clean TiN(100), reaction C6H4N3* + H2 → benzotriazole + H* at a full inhibitor layer of benzotriazole (bound by benzotriazole → C6H4N3* + ½ H2; 5.0 per nm²), surface cell area 1.78 nm²; r2SCAN+rVV10 (remark: this method missed its lab check on layers' densities and losses); activation barrier relative to the adsorbed state 0.55 eV; transition-state energy relative to the separated reactants 0.37 eV; reaction energy to the adsorbed products, relative to the separated reactants -0.15 eV; overall reaction energy, separated reactants to separated products 1.91 eV; energy required to desorb the gaseous product 2.06 eV
amorphous HfO2 with 6.7 OH per nm², reaction SiH3Cl → SiH3* + Cl*, 1.19 nm² cell; HSE06-D3(BJ)//r2SCAN+rVV10 (remark: r2SCAN+rVV10 missed its lab check on barriers; a lower path may exist; an adduct forms first, over the path's highest saddle; one patch of a glass that a learned potential made); activation barrier relative to the adsorbed state 0.11 eV; transition-state energy (relative to the separated reactants, after an earlier step) -0.71 eV; transition-state energy of an earlier step on adsorption (relative to the separated reactants) -0.46 eV